Crystal	Space group	System	Method	Remark	Result
Sc2GaAlO6	R3	-	DFT (PBEsol)	-	computed largest spacing between adjacent energy levels near the Fermi level 4.378 eV; computed energy gap between occupied and unoccupied states 4.378 eV
AlGa7P7Sb	Cm	-	SevenNet-0 (machine-learned potential)	-	mean atomic volume 21.7 Å³/atom
In3GaP3As	Pmm2	-	DFT (PBEsol)	-	unit-cell edge length a 4.106 angstrom; unit-cell parameter b 8.243 angstrom; cell length c 5.814 angstrom
CaSO4	F-43m	(110) surface, 9.1 Å film	WC	-	conduction band minimum below the vacuum level 2.44 eV
Pd5CdAs	P4/mmm	Pb dopant on an As site, 1 in 4	DFT (PBE)	-	substitution energy E_sub 1.69 eV
(110)-oriented c-boron phosphide surface	-	6.4 Å film	SevenNet-l3i5 (machine-learned potential)	-	E_surf 1.61 J/m^2
Hf2Zr2CN3	C2/m	-	DFT (PBEsol)	-	density of states N(E) averaged over approximately E_F ± 0.4 eV 0.279 states/eV per atom
GaAl3N4	P-43m	O substituting for N, 1 in 16	DFT (PBEsol)	doubtful	total spin magnetic moment of the cell 0.126 μB; largest atomic spin magnetic moment 0.001 μB
Li2AgPd	Fm-3m	(110) surface, 4.2 Å film	DFT (PBE)	-	work function Φ 3.29 eV
TaNbN2	Pm	neutral missing N atom (site 3 of 6), 24-atom cell	DFT (PBE)	-	mean radial shift ⟨Δr⟩ of the defect's first neighbours (negative if inward) 0.013 angstrom; largest atomic shift in the host crystal 0.017 angstrom
MnPtAs	F-43m	(110) surface, 10.5 Å film	MACE-MPA-0 (machine-learned potential)	-	E_surf 1.00 J/m^2
InGa2Al3As6	P1	Si dopant on an As site (site 4 of 6), 1 in 12	PET-OMat-S (machine-learned potential)	-	substitution energy E_sub 1.35 eV